First-principles data

| Crystal | System | Theory | Remark | Threshold recoil energy [eV] | Ratio of the threshold recoil energy to the frozen-atom removal energy |
|---|---|---|---|---|---|
| β-Si3N4(0001) functionalized with 6.0 NH2 and 6.0 NH per nm² and then modified by adding 1.3 HF per nm² | recoil ejection of HF from the surface, non-covalently held HF, kicked as one body along the outward surface normal, F depth 0.94 Å from the topmost atom, 1.50 nm² cell, 0 K | r²SCAN molecular dynamics | not checked against measurements; may be off, as the trajectory didn't conserve energy well; the threshold for a recoil of one of its atoms alone could be quite different | 1.48 | 0.98 |
| reconstructed a-Al2O3 surface with OH, further modified with 0.9 HCl per nm² | recoil ejection of Cl from the surface, Cl atom 0.34 Å below the topmost atom, with 1 Cl-Al bond to the surface, recoil along the outward surface normal, 1.11 nm² cell, 0 K | r²SCAN molecular dynamics | not checked against measurements; it probably comes clear as an ion, and the cost of making it neutral is counted; a learned potential made the glass | 6.22 | 1.13 |